SiO2/GaN(1-100) interface with a nearby nitrogen vacancy, 6.2 Å into the GaN from interface 1, site bonded to 4 Ga by TASK (remark: one site in one model; one charge is only metastable; the same calculation in HSE06 missed its lab check) => transition level above valence band of GaN (+3/+1) -0.01 eV, transition level above valence band of GaN (+2/+1) -0.09 eV
O vacancy with 2 N in place of 2 O beside it near the interface of Al2SiO5 on GaN(0001), 0.8 Å deep in a-Al2SiO5 on Ga-face GaN (0001), interface 1 by r2SCAN (remark: one site in one model; involves a charge at which two N have bonded as N2 or its anion; the defect moves or rebonds away from this site; includes a wider rearrangement of the stack; an unsure charge correction; its depth differs with its charge; the same calculation in HSE06 missed its lab check) => transition level above valence band of GaN (+3/0) 1.18 eV
a Si dangling bond (backed by three N) with added SH near the interface of Si3N4 on the polar faces of GaN, 5.1 Å into the amorphous Si3N4 from interface 2, the N face, (000-1), of GaN against Si3N4 by TASK (remark: one site in one model; a metastable level in HSE06; a lower structure may be missing; the passivant also bonds to other atoms; its rebonding leaves an atom further out short of a bond; the defect moves or rebonds away from this site; the carrier is trapped on other atoms nearby; its depth differs with its charge; the same calculation in HSE06 missed its lab check) => transition level above valence band of GaN (+2/+1) 1.85 eV
N-vacancy–2H complex near the interface of an Al2O3 overlayer on GaN(0001), 6.2 Å inside GaN from interface 2, Al2O3/GaN on the (000-1) N face by TASK (remark: one site in one model; a metastable level in HSE06; the same calculation in HSE06 missed its lab check) => transition level above valence band of GaN (+1/0) 3.09 eV, transition level above valence band of GaN (0/-1) 2.55 eV
interstitial H near the interface of pseudomorphic Al0.5Ga0.5N on GaN(0001), 2.7 Å into the GaN from interface 1, the Ga face, (0001), of GaN against Al0.5Ga0.5N, bonded to 1 N at charge +1, bonded to 3 Ga at charge -1 by HSE06 (remark: one site in one model; its depth differs with its charge; this method missed its lab check) => transition level above valence band of GaN (+1/-1) 2.85 eV, transition level below conduction band of GaN (+1/-1) 0.36 eV, transition level above valence band of Al0.5Ga0.5N (+1/-1) 3.26 eV, transition level below conduction band of Al0.5Ga0.5N (+1/-1) 0.89 eV
HfO2/GaN(0001) interface with a nearby oxygen vacancy, 0.8 Å deep in a-HfO2 on Ga-face GaN (0001), interface 1 by r2SCAN (remark: one site in one model; a metastable level in HSE06; includes a wider rearrangement of the stack; the same calculation in HSE06 missed its lab check) => transition level above valence band of GaN (+1/0) 1.48 eV